Simulation summary

[DFT-r2SCAN] LuB3O6 (Pca21), no spin: density = 5.92 g/cm³, cohesive energy = 6.84 eV/atom
[DFT-r2SCAN] Ca₃Zn₂O₅ (calcium zinc oxide) (P3m1, no. 156): density = 4.22 g/cm³, energy above competing phases = 38 meV/atom, cohesive energy = 4.89 eV/atom, states at Fermi level = 0.06 per eV per atom
[r²SCAN+U] BiFeO3 (P4mm): density = 7.83 g/cm³, energy above competing phases = 19 meV/atom; vs lab value: BiFeO3 (rhombohedral R3c): density = 8.33 g/cm³ (powder, X-ray density, XRD Rietveld)
[DFT-r2SCAN] Ta₃Fe₂Si (tantalum iron silicide) (Pc, no. 7): density = 12.91 g/cm³, energy above competing phases = 28 meV/atom, cohesive energy = 6.65 eV/atom, states at Fermi level = 0.63 per eV per atom
[DFT-r2SCAN] Nb₄C₃N (R-3m, no. 166): density = 7.84 g/cm³, energy above competing phases = 45 meV/atom, cohesive energy = 7.44 eV/atom, states at Fermi level = 0.30 per eV per atom
[r²SCAN+rVV10] K₂Ag₄Te₃ (potassium silver telluride) (C2/m, no. 12): density = 5.84 g/cm³, energy above competing phases = 6 meV/atom, cohesive energy = 2.98 eV/atom
[DFT-r2SCAN] intermetallic CoAl₂ (C2/m, no. 12): density = 4.75 g/cm³, energy above competing phases = 139 meV/atom, cohesive energy = 4.27 eV/atom, states at Fermi level = 0.28 per eV per atom
[DFT-r2SCAN] Ba₂Mg(NH₂)₆ (R-3, no. 148): density = 3.09 g/cm³, energy above competing phases = 26 meV/atom, cohesive energy = 3.56 eV/atom
[DFT-r2SCAN] Ni₄Sn₇As₆ (nickel tin arsenide) (R-3, no. 148): density = 7.41 g/cm³, energy above competing phases = 75 meV/atom, cohesive energy = 3.56 eV/atom, states at Fermi level = 0.30 per eV per atom
[r²SCAN+rVV10] Mg₃SiPN₅ (P1, no. 1): density = 3.15 g/cm³, energy above competing phases = 25 meV/atom, cohesive energy = 5.03 eV/atom
[DFT-r2SCAN] Ba2RuO6 (P-1): density = 5.27 g/cm³, energy above competing phases = 13 meV/atom, cohesive energy = 4.97 eV/atom
[DFT-r2SCAN] Li₂ReCl₆ (lithium rhenium chloride) (P-31m, no. 162): density = 3.70 g/cm³, cohesive energy = 3.42 eV/atom
[DFT-r2SCAN] TiBN2 (P21): density = 4.09 g/cm³, energy above competing phases = 67 meV/atom, cohesive energy = 6.71 eV/atom, states at Fermi level = 0.22 per eV per atom
[DFT-PBEsol] MoMn₅C₃ (molybdenum manganese carbide) (Cm, no. 8): density = 7.62 g/cm³, energy above competing phases = 111 meV/atom, states at Fermi level = 0.86 per eV per atom
[r²SCAN+rVV10] La₃GaP₄ (lanthanum gallium phosphide) (Pnma, no. 62): density = 5.07 g/cm³, energy above competing phases = 83 meV/atom, cohesive energy = 5.15 eV/atom, states at Fermi level = 0.02 per eV per atom
[r²SCAN+U] SrNiIn₂O₅ (strontium nickel indium oxide) (Pbam, no. 55): density = 6.66 g/cm³
[r²SCAN+rVV10] AgAu₅Se₃ (silver gold selenide) (Imma, no. 74): density = 11.57 g/cm³, energy above competing phases = 56 meV/atom, cohesive energy = 3.40 eV/atom, states at Fermi level = 0.03 per eV per atom
[DFT-r2SCAN] intermetallic Co₅Ni (P-62m, no. 189): density = 9.23 g/cm³, energy above competing phases = 23 meV/atom, cohesive energy = 4.71 eV/atom, states at Fermi level = 0.84 per eV per atom
[DFT-r2SCAN] PtAl₄Ge₅ (platinum aluminum germanide) (Cmcm, no. 63), no spin: density = 5.28 g/cm³, cohesive energy = 4.17 eV/atom, states at Fermi level = 0.273 per eV per atom
[r²SCAN+rVV10] ZrW₂O₇ (zirconium tungsten oxide) (P2₁/c, no. 14): density = 8.15 g/cm³, energy above competing phases = 62 meV/atom, cohesive energy = 6.94 eV/atom, states at Fermi level = 0.21 per eV per atom
[r²SCAN+rVV10] Er(OH)Se (Pnnm, no. 58): density = 7.00 g/cm³, energy above competing phases = -8 meV/atom
[r²SCAN+rVV10] Cu(SO2)4(AsF6)2 (P21/c): density = 2.94 g/cm³, energy above competing phases = 39 meV/atom, cohesive energy = 3.81 eV/atom
[DFT-r2SCAN] LaTiTaN₄ (lanthanum titanium tantalum nitride) (Pbca, no. 61): density = 8.04 g/cm³, cohesive energy = 6.64 eV/atom
[DFT-r2SCAN] tungsten dinitride (P4₂/mnm, no. 136): density = 10.35 g/cm³, cohesive energy = 6.06 eV/atom, states at Fermi level = 0.079 per eV per atom; vs lab value: WN2 (phase not stated): density = 7.7 g/cm³ (298 K)